compound & functional & remark & standard deviation of the (0/-2) charge transition level over sites [eV] & standard deviation across defect sites of the 0/-2 thermodynamic transition level measured from the valence band edge [eV] \\
\hline
O interstitial in amorphous InGaZnO$_{4}$ (cooling rate 3 K/ps) & HSE & a learned potential made the glass; not checked against measurements, and a related check on crystals missed & 0.18 & 0.15 \\